First-principles data

According to HSE06 hybrid DFT, Au4In2Sn3BiSb2 in I-42m has a volume of 25.7 Å^3/atom. At the r2SCAN meta-GGA level, tetragonal LaTiRh2Zn in I-4m2 (in the LaTiPt2Zn lattice) shows an average nearest-neighbor distance of 2.706 Å and a mean bond length between the Rh site and its 5 nearest neighbours of 2.628 Å. At the GGA-PBEsol level, tetragonal SrIrSn in P4/nmm (remark: without LO-TO splitting) shows a highest phonon wavenumber at q = 0 (without LO–TO splitting) of 187 cm⁻¹. According to optB88-vdW, tetragonal ordered Hf0.5Ti0.5Al in P4/mmm (shear strain of +4.5% between the [001] and [110] directions) has a calculated E_gap of 0.00 eV. At the GGA-PBEsol level, monoclinic SrV2O6 in C2/m shows a calculated E_gap of 2.89 eV. At the GGA-PBEsol level, cubic LiZrPdGa in F-43m (remark: without LO-TO splitting) shows a highest phonon wavenumber at q = 0 (without LO–TO splitting) of 397 cm⁻¹. At the GGA-PBEsol level, cubic TaAuZn2 in Fm-3m shows a calculated E_gap of 0.00 eV. According to PET-MAD-S 1.6 (machine-learned potential), tetragonal LaRu2GeP in I4mm (remark: without LO-TO splitting) has a highest phonon wavenumber at q = 0 (without LO–TO splitting) of 350 cm⁻¹. According to r2SCAN+D3(BJ), triclinic HgGaI4 in P-1 has an enthalpy of formation of -0.73 eV per atom. According to HISS, Hf2LiIn in P4/mmm (remark: without LO-TO splitting) has a highest phonon wavenumber at q = 0 (without LO–TO splitting) of 462 cm⁻¹. At the M06 level, monoclinic InGaAl2P2Sb2 in P2 (ε_biax = +2.4% in the (001) plane, all other strains zero) shows a calculated lowest direct band-gap energy E_dir of 1.167 eV. At the HSE06 hybrid DFT level, Sc2In2C in R-3m shows a DOS within ~0.2 eV of EF of 0.317 states/eV per atom. According to HSE06 hybrid DFT, hexagonal CrS in P63/mmc (remark: not the ground state) has a calculated E_gap of 0.00 eV. At the GGA-PBEsol level, Hg4Sn3PbS4 in P3m1 shows a calculated E_gap of 0.00 eV. According to GGA-PBEsol, tetragonal In4GaNAs4 in I-4 (remark: without LO-TO splitting) has a highest phonon wavenumber at q = 0 (without LO–TO splitting) of 476 cm⁻¹. At the PET-OMat-S (machine-learned potential) level, hexagonal Sr2PdAl3 in P-6m2 shows a bulk elastic modulus of 41 GPa. According to r2SCAN meta-GGA, monoclinic PbGeSTe in Cm has a hole conductivity effective mass (directional harmonic mean) of 0.312 m_e. At the r2SCAN+D3(BJ)-ATM+SOC level, monoclinic Cu2SbAsS8 in C2 shows a hole conductivity effective mass (directional harmonic mean) of 1.797 m_e. At the r2SCAN meta-GGA level, orthorhombic ordered Sn0.4Ge0.6 in Imma (remark: without LO-TO splitting) shows a highest phonon wavenumber at q = 0 (without LO–TO splitting) of 250 cm⁻¹. According to HSE06 hybrid DFT, trigonal HgCd3SeTe3 in P3m1 has a volume of 33.7 Å^3/atom. According to HSE06 hybrid DFT, orthorhombic CoBiS in Pmn21 (+1.5% biaxial strain parallel to (010)) (remark: doubtful) has a calculated lowest direct band-gap energy E_dir of 0.636 eV. According to HSE06 hybrid DFT, rhombohedral Pb4SnS5 in R-3m (in the Pb4SnSe5 lattice) has a calculated lowest direct band-gap energy E_dir of 0.981 eV. According to DFT-LDA, tetragonal SrHfAu2 in P4/mmm (in the SrHfPd2 lattice) (remark: without LO-TO splitting) has a highest phonon wavenumber at q = 0 (without LO–TO splitting) of 164 cm⁻¹. At the GGA-PBEsol level, monoclinic Li5CuO4 in C2/m (-1% biaxial strain parallel to (100)) shows a volume of 9.3 Å^3/atom. At the PET-OMat-S (machine-learned potential) level, rhombohedral BaGa in R-3m (+3% uniaxial deformation along [11-20], cell otherwise fixed) (remark: without LO-TO splitting) shows a highest phonon wavenumber at q = 0 (without LO–TO splitting) of 189 cm⁻¹. At the LAK level, rhombohedral SrCaPI in R3m shows a calculated lowest direct band-gap energy E_dir of 2.376 eV. At the r2SCAN meta-GGA level, tetragonal ordered ZnSe0.5Te0.5 in P-4m2 shows a volume of 25.6 Å^3/atom. According to vdW-DF3-opt2, K3ClBr2 in P-3m1 has an enthalpy of formation of -2.05 eV per atom. At the DFT-LDA level, cubic ordered AgI0.75Cl0.25 in Pm-3m shows an elastic Debye temperature θD of 168.2 K. According to WC, trigonal PdAg2I6 in P-31m has a volume of 30.8 Å^3/atom. According to HSE06 hybrid DFT, tetragonal TiZr2Al in I4/mmm has a calculated E_gap of 0.00 eV. According to PET-OMat-S (machine-learned potential), monoclinic CuAgB2S2Se2 in C2 (-0.8% biaxial strain parallel to (010)) has a strain energy of 0.752 meV atom⁻¹ and a mean in-plane normal stress in the tension-positive convention of -0.879 GPa.